With DD-PBE0 on HSE06 geometries, we obtain for Hf-site Co (Co_Hf) in zircon-type HfSiO4 (charge -2, spin 3/2, about Cs symmetry, nucleus: O with 1 Si at 1.61 Å, 1 Hf at 2.16 Å and 1 Co at 2.19 Å, 2.19 Å from the atom with the most spin) (remark: the sign means little, as η is near 1) a quadrupolar coupling constant χ of oxygen-17 of 2.77 MHz.
Calculations on the Hf-Ti pair (Hf_Zr–Ti_Zr) in monoclinic ZrO2 [P21/c] (charge -1, spin 1/2, about C1 symmetry, nucleus: O with 3 Zr at 2.14 to 2.25 Å and 1 Ti at 2.20 Å, 2.2 Å from the atom with the most spin) with r²SCAN on HSE06 geometries yield a quadrupolar coupling constant χ of oxygen-17 of -0.52 MHz and a spin-up minus spin-down electron count in the atom's Voronoi cell of 0.009 electrons.
Calculations on the Ti-H pair (Ti_Hf–H_i) in HfZrO4 [Pc] (polar orthorhombic phase, Hf and Zr in alternate (001) planes, charge -3, spin 1, about C1 symmetry, nucleus: O with 1 Hf at 2.00 Å, 1 Zr at 2.08 Å and 1 Ti at 2.22 Å, 2.22 Å from the atom with the most spin) with r²SCAN on HSE06 geometries yield a quadrupolar coupling constant χ of oxygen-17 of 1.16 MHz and a spin-up minus spin-down electron count in the atom's Voronoi cell of 0.033 electrons.
With DFT-HSE06, we obtain for the Sc-vacancy pair (Sc_Hf–V_O) in polar orthorhombic HfO2 [Pca21] (charge +2, spin 1/2, on the O site with 3 Hf at a mean 2.10 Å, about C1 symmetry, nucleus: O with 2 Hf at 2.06 to 2.18 Å and 1 Sc at 2.09 Å, 2.73 Å from the atom with the most spin) (remark: the electron may be partly the host's own; the sign means little, as η is near 1) a quadrupolar coupling constant χ of oxygen-17 of -1.15 MHz and a quadrupolar asymmetry parameter ηQ of 0.98.
Calculations on the Ag-In pair (Ag_Zn–In_Zn) in B4 ZnO (charge +1, spin 1/2, about C1 symmetry, nucleus: O with 3 Zn at 1.93 to 1.99 Å and 1 Ag at 2.07 Å, 2.07 Å from the atom with the most spin) with r²SCAN on HSE06 geometries yield a quadrupolar coupling constant χ of oxygen-17 of -1.79 MHz and a spin-up minus spin-down electron count in the atom's Voronoi cell of 0.144 electrons.
Calculations on the Zr-O pair (Zr_La–O_i) in hexagonal La2O3 [P-3m1] (charge +2, spin 1/2, about C1 symmetry, nucleus: O with 1 O at 1.33 Å, 1 Zr at 2.33 Å and 3 La at 2.57 to 2.97 Å, part of the defect and with the most spin) with r²SCAN on HSE06 geometries (remark: the sign means little, as η is near 1) yield a quadrupolar coupling constant χ of oxygen-17 of 13.6 MHz.
With r²SCAN on HSE06 geometries, we obtain for Rh on Ti's site in tetragonal SrTiO3 [I4/mcm] (charge 0, spin 1/2, about C1 symmetry, nucleus: O with 1 Ti at 1.95 Å, 1 Rh at 1.96 Å and 3 Sr at 2.68 to 2.76 Å, 1.96 Å from the atom with the most spin, mean of 2 alike) (remark: some of the distortion may be the host's own) a quadrupolar coupling constant χ of oxygen-17 of -4.66 MHz and a spin-up minus spin-down electron count in the atom's Voronoi cell of 0.070 electrons.
With r²SCAN on HSE06 geometries, we obtain for the Ge-H pair (Ge_Y–H_i) in cubic Y2O3 (charge -1, spin 1/2, on the Y site with 6 O at a mean 2.28 Å, about C1 symmetry, nucleus: O with 3 Y at 2.19 to 2.21 Å, 3.01 Å from the atom with the most spin) (remark: this charge is never the stable one) a quadrupolar coupling constant χ of oxygen-17 of -0.69 MHz and a spin-up minus spin-down electron count in the atom's Voronoi cell of 0.017 electrons.